Simulation summary

formula & space group & case & method & remark & result \\
\hline
cubic ScAgZnAl & F$\bar{4}$3m & - & PBEsol & - & density of states within about 0.2 eV of the Fermi level 0.302 states/eV per atom; mean Fermi velocity 7.931 10⁵ m/s; shear modulus (Hill average) 37.67 GPa; Young's modulus (Hill average) 100.5 GPa; elastic constant C11 124.1 GPa; elastic constant C12 88.87 GPa \\
orthorhombic Au$_4$ZnGe & Fddd & (100) facet, 9.4 Å thick layer & HSE06 & doubtful & density of states within about 0.2 eV of the Fermi level 0.229 states/eV per atom \\
tetragonal In$_3$Sn & I4/mmm & Ga$_{Sn}$, 1/8 substitution & BEEF-vdW & doubtful & density of states within about 0.4 eV of the Fermi level 0.421 states/eV per atom \\
rhombohedral MnGa$_4$ & R$\bar{3}$m & Pd$_{Mn}$, 1/6 substitution & PBEsol & - & density of states within about 0.4 eV of the Fermi level 0.482 states/eV per atom; spin polarisation near the Fermi level 20.14 %; net spin moment of the cell 2.859 μB; largest spin moment on one atom 1.281 μB \\